First-principles data

Si vacancy near the Si3N4/Si(001) interface, 5.4 Å on the Si side of interface 1, site bonded to 4 Si atoms by HSE06 (remark: one site in one model; this method missed its lab check) → energy level above the valence band of silicon for a vertical change of charge state from -1 to -2 1.45 eV, Franck-Condon relaxation energy in charge state -2 after the vertical transition from -1 0.33 eV, energy level above the valence band of silicon for a vertical change of charge state from -2 to -1 0.79 eV, Franck-Condon relaxation energy in charge state -1 after the vertical transition from -2 0.33 eV, ΔQ (-1/-2) 3.3 amu^½ Å
interstitial H in the Si2N2O/Si(001) interface region, depth 5.6 Å in Si (interface 1), bonded to 2 Si in charge state +1 and to 1 Si in charge state -1 by HSE06 (remark: one site in one model; a metastable level; its depth differs with its charge; this method missed its lab check; includes rebonding) → energy level above the valence band of silicon for a vertical change of charge state from -1 to 0 0.36 eV, Franck-Condon relaxation energy in charge state 0 after the vertical transition from -1 0.31 eV, ΔQ (0/-1) 5.2 amu^½ Å